DFT results

triclinic nickel metavanadate; r2SCAN+U+rVV10; formation energy -2.09 eV per atom
Cu2HgGeTe4 (I-4); DFT-r2SCAN; formation energy -0.13 eV per atom